Computed values

| crystal | symmetry | case | method | remark | result |
|---|---|---|---|---|---|
| koechlinite (Bi2MoO6) | - | - | DFT-r2SCAN | - | shear modulus 46 GPa; Young's modulus 103 GPa |
| Ba3Sc4O9 | R-3m, No. 166 | Mg in an interstitial position | the study of a defect (r2SCAN, against HSE06's band edges) | - | defect's formation energy in mid-gap, under the growth that favours it 1.17 eV; interstitial's formation energy in mid-gap, from its element 1.06 eV |
| LiRh3 | Imm2 | (051) surface | DFT-r2SCAN | - | surface energy 2.15 J/m2 |
| Lu7Bi8RhO32(10-1) | C2, No. 5 | - | DFT-r2SCAN | - | surface energy 1.11 J/m2 |
| TiNbAs | Pnma, No. 62 | - | DFT-r2SCAN | - | density 7.15 g/cm³; energy above competing phases -12 meV/atom; cohesive energy 5.46 eV/atom; states at Fermi level 0.49 per eV per atom |
| Cs2CdSe2(010) | Ibam, No. 72 | - | band alignment in G0W0 (on r2SCAN's bands) | - | ionisation energy by G0W0 4.82 eV |
| MgCd3Te4 | P-43m | - | DD-RSH-CAM with spin-orbit coupling | - | calculated excess of the least direct gap over the band gap by DD-RSH-CAM 0.00 eV |
| NaCdVO4 | Cmcm, No. 63 | - | DFT-r2SCAN | - | calculated band gap 3.56 eV |
| Hg8Cd7MoTe8S8 | P1 | - | r2SCAN+rVV10 | - | magnetic moment 0.09 μB/atom |
| ScRhZn | Cmcm, No. 63 | - | DFT-r2SCAN | - | bulk modulus 126 GPa |
| Cu7Ge(111) | Fm-3m, No. 225 | slab: large | RPBE | relaxed again to a volume 8% larger than its try's | adsorption energy of F by RPBE -0.11 eV |
| FeCo4 | I4/m, No. 87 | - | DFT-r2SCAN | - | density 8.70 g/cm³; energy above competing phases 7 meV/atom; cohesive energy 4.80 eV/atom; states at Fermi level 0.73 per eV per atom |